Computed values

| formula | case | theory | remark | result |
|---|---|---|---|---|
| threefold As with two Ga and one As neighbour, carrying a dangling bond, near the interface of Al<sub>2</sub>O<sub>3</sub> on As-terminated GaAs(001) | 1.2 Å into the GaAs from interface 1, the upper As-terminated (001) face of GaAs against Al2O3, total charge 0, reaction: As• + HF → As-F + H | r2SCAN + harmonic transition-state theory | one path at one site in one model; the released atom ends up bonded, not free; an end point may not be fully relaxed; more than one step, with one saddle converged; only H's modes are counted; no tunnelling; not checked against measurements | deuterium kinetic isotope effect (k<sub>H</sub>/k<sub>D</sub>) for the backward reaction at 125 °C 2.0; deuterium kinetic isotope effect (k<sub>H</sub>/k<sub>D</sub>) for the backward reaction at 400 °C 1.6 |
| carbon dangling bond with three silicon back bonds near the interface between SiO<sub>2</sub> and the polar surfaces of 4H-SiC | 0.8 Å into the 4H-SiC from interface 2, the C face, (000-1), of 4H-SiC against SiO2, total charge +1, reaction: C-H → bare C + H in a nearby bond | r2SCAN + harmonic transition-state theory | one path at one site in one model; the products have a lower arrangement; only H's modes are counted; no tunnelling; the same calculation in HSE06 missed its lab check | deuterium kinetic isotope effect (k<sub>H</sub>/k<sub>D</sub>) for the backward reaction at 125 °C 3.4 |
| near-interfacial V_O in an amorphous Hf<sub>0.5</sub>Zr<sub>0.5</sub>O<sub>2</sub>/SiO<sub>2</sub> bilayer, both layers amorphous | 0.3 Å into the amorphous Hf0.5Zr0.5O2 from interface 1, total charge 0, reaction: the O vacancy + H2 → 2 H on its cations | r2SCAN + harmonic transition-state theory | one path at one site in one model; the H2 is bound to the site; only H's modes are counted; no tunnelling; not checked against measurements | deuterium kinetic isotope effect (k<sub>H</sub>/k<sub>D</sub>) for the backward reaction at 125 °C 2.0; deuterium kinetic isotope effect (k<sub>H</sub>/k<sub>D</sub>) for the backward reaction at 400 °C 1.6 |
| near-interface O vacancy in HfO<sub>2</sub>/Ge(001) | 1.2 Å into the amorphous HfO2 from interface 1, the upper (001) face of Ge against HfO2, total charge +1, reaction: H in the O vacancy → the vacancy + H on a nearby anion | r2SCAN + harmonic transition-state theory | one path at one site in one model; the products have a lower arrangement; only H's modes are counted; no tunnelling; not checked against measurements | deuterium kinetic isotope effect (k<sub>H</sub>/k<sub>D</sub>) for the backward reaction at 125 °C 4.1; deuterium kinetic isotope effect (k<sub>H</sub>/k<sub>D</sub>) for the backward reaction at 400 °C 2.4 |
| an N vacancy near the interface of pseudomorphic Al0.25Ga0.75N on GaN(0001) | 1.6 Å into the GaN from interface 1, the Ga face, (0001), of GaN against Al0.25Ga0.75N, total charge +1, reaction: the N vacancy + H2 → 2 H on its cations | r2SCAN + harmonic transition-state theory | one path at one site in one model; only H's modes are counted; no tunnelling; not checked against measurements | deuterium kinetic isotope effect (k<sub>H</sub>/k<sub>D</sub>) for the backward reaction at 125 °C 1.4; deuterium kinetic isotope effect (k<sub>H</sub>/k<sub>D</sub>) for the backward reaction at 400 °C 1.4 |
| O_2Ge≡Si• near the interface of SiO<sub>2</sub> on Ge(001) | 1.1 Å into the amorphous SiO2 from interface 2, total charge 0, reaction: Si• + NH3 → Si-NH2 + H | r2SCAN + harmonic transition-state theory | one path at one site in one model; the bonds that change differ from those named; the released atom ends up bonded, not free; the products have a lower arrangement; only H's modes are counted; no tunnelling; not checked against measurements | deuterium kinetic isotope effect (k<sub>H</sub>/k<sub>D</sub>) for the backward reaction at 125 °C 1.9; deuterium kinetic isotope effect (k<sub>H</sub>/k<sub>D</sub>) for the backward reaction at 400 °C 1.6 |